Ag4HfS4 (I-42m, No. 121) | r2SCAN | calculated minimum direct energy gap 1.942 eV
NaGaF4 (Cmcm, No. 63) | PBEsol | volumetric mass density 2.922 g cm⁻³ | average nearest-neighbor distance 1.861 Å | unit cell dimension a 7.365 Å | lattice parameter b 7.569 Å | unit-cell parameter c 6.880 Å | average nearest-neighbor distance at the 4-coordinate Ga site 1.785 Å
ZnHfO3 (Cm, No. 8) | PBE | volumetric mass density 7.811 g cm⁻³ | average nearest-neighbor distance 1.983 Å | unit cell dimension a 13.87 Å | lattice parameter b 3.336 Å | unit-cell parameter c 5.426 Å | conventional-cell β 98.67 degrees
Sb2O2BrI (P4mm, No. 99) | PBE+D3 | lowest zone-centre optic mode frequency (negative when imaginary) 23.27 cm^-1
PbTiO3 (P4mm) | vdW-DF-C09 | calculated band gap 1.70 eV
Sr2TiMoO6 (I4/m, No. 87), -1% equibiaxial strain in (110) | PBEsol | unit-cell parameter c 7.764 Å | volumetric mass density 5.804 g cm⁻³ | average nearest-neighbor distance 2.099 Å | smallest first-neighbour distance of molybdenum 1.946 Å | longest Mo bond length in the first coordination shell 1.971 Å | perpendicular strain ε⊥ along the (110) normal 0.549 %
wurtzite ZnO, [11-20] axis strained uniaxially by +0.75% | HSE06@PBE | calculated minimum direct energy gap 2.569 eV [measured: unstrained ZnO (adamantine, P63mc): band gap 3.3 eV (300 K)]
La2Ti2O7 (Cmc21) | HSEsol | calculated band gap 4.35 eV [measured: La2Ti2O7 (P21): optical gap 4.0 eV]
NbAl5 (P-3m1, No. 164) | PBE | density of electronic states g(E) within roughly 0.4 eV on either side of the Fermi level 0.482 states/eV per atom
Zn2HfSnO6 (R3, No. 146) | MACE-MPA-0 (machine-learned potential) | G_VRH 78.88 GPa | Young's modulus (Voigt–Reuss–Hill average) 197.2 GPa | single-crystal elastic constant C11 277.3 GPa | single-crystal elastic constant C12 107.6 GPa | single-crystal elastic constant C13 70.52 GPa | single-crystal elastic constant C33 174.2 GPa
In2GaP3 (Imm2, No. 44) | PBEsol | bulk modulus K 72 GPa
Bi3Te2Se (P3m1, No. 156), -1% equibiaxial strain in (0001) | GFN1-xTB (tight binding) | volume 29.3 Å³/atom
InGa2Al3As6 (Pm, No. 6), shear strain of +1.5% between the [010] and [001] directions | PBEsol | calculated minimum direct energy gap 0.717 eV
Mg3Zn5S4Se4 (Pm), -0.75% uniaxial strain along [010] | PBE+D3 | electron effective mass 0.16 m₀
IrNiGeSi (Pmc2_1, No. 26), [001] axis strained uniaxially by +3.6% | PET-OMat-S (machine-learned potential) | volume 14.1 Å³/atom
Zn4SSeTe2 (Pm, No. 6) | PBEsol | calculated minimum direct energy gap 0.280 eV